Calculated properties

r2SCAN+U gives trigonal OsFeRaO6 (P312) a V/N of 15.4 Å^3/atom.
r2SCAN meta-GGA gives orthorhombic Al2Ni2Ca3 (Pbcm) a V/N of 21.8 Å^3/atom.